First-principles data

Sb substituting for Te in free-standing monolayer 2H-MoTe2 by r2SCAN+rVV10 => thermodynamically stable charge state with the Fermi level at mid-gap -1 e
Si0.5Ge0.5(100)-(2×1), initially with one H on each dimer atom, in which 4.9 H per nm² have been swapped for I, A = 1.23 nm² per surface cell by r2SCAN+rVV10 (remark: one random arrangement of the alloy; this method missed its lab check on level shifts) => Ev of the slab's upper half relative to E_vac -5.69 eV, E_CBM − E_vac for the slab's top half -4.34 eV
the reaction Ta(CH3)2(NH)Cl2* → Ta(CH3)2NCl2* + H* on N-terminated ε-TaN(10-11) by harmonic transition-state theory on r2SCAN+rVV10//rev-vdW-DF2 (remark: the same calculation in rev-vdW-DF2 missed its lab check on barriers; a reactant or product has no intact minimum) => log₁₀(k_−1/s⁻¹), reverse step, per site with θ = 1 for each reacting adsorbate, T = 300 °C -2.5
hydrogenated amorphous SiC with 42 atomic percent hydrogen (simulated as Si40C44H60), reaction Si-H + H2 → Si-H + H2 of one molecule with one Si-H bond, at one 1.49 Å bond picked for a low transition state, with the attacked Si bonded to 1 H and 3 C, and the leaving H to 1 Si, at the transition state by r2SCAN+rVV10 (remark: the glass is a bond-switching model; other bonds change too) => partial-Hessian imaginary frequency (remaining host atoms fixed) 1237 cm-1, Si–H distance (attacked atom to leaving atom) 1.75 Å, distance between the attacked Si and the attacking H of the molecule 1.73 Å, distance of the transferred hydrogen from the incoming molecule's attacking hydrogen 1.17 Å, d(H_leaving–H_transferred) 0.97 Å
Pca2₁ HfO2:N (9.38% anion-site substitution, 4.69% of O sites vacant for charge compensation), σ = 0, Hf32O55N6 supercell by r2SCAN+rVV10 (remark: not checked against measurements) => arithmetic mean of the Voigt and Reuss bulk moduli 231 GPa, Hill average of the shear modulus, μH 103 GPa
Ge (Fd-3m) with Si on 1.56% of the Ge sites (6.8×10²⁰ cm⁻³), periodic array of neutral dopants, at the undoped r2SCAN lattice, no spin-orbit coupling, conduction band edge taken at L by HSE06 on r2SCAN geometries (remark: not checked against measurements) => doping-induced valence band edge shift (aligned at the host cores) -0.010 eV, VBM spectral weight 100 %, Si character at the top of the valence band 1.0 %, ΔEC on doping (host-core aligned) 0.003 eV, fraction of spectral weight preserved at the conduction band edge 100 %, CBM weight on Si 1.4 %
substitutional Si on the Al site at the Σ7(321)[-111] symmetric tilt grain boundary in CsCl-type RuAl, solute coverage 1.0 atoms/nm² by PBEsol + Landauer transport (remark: the same calculation in r2SCAN missed its lab check on pure metals' clean boundaries; may not be converged) => solute-induced increase in specific grain boundary resistance -0.020 fΩ m², RA 1.05 fΩ m², average reflection probability R 59.0 %, G/A (Landauer) 0.5613 ×10¹⁵ S/m²
substrate-free brookite-type TiO2 film ((001) orientation, 5 cation layers), indexing cell: 9.2 × 5.4 × 5.1 Å, adsorbates: none by one-shot HSE06 on r2SCAN+rVV10 orbitals and geometries (remark: not checked against measurements; one-shot gaps come out too wide in this compound; the k-mesh can miss a band edge) => Eea averaged over the two sides 3.89 eV, calculated E_gap (counting any surface states) 4.36 eV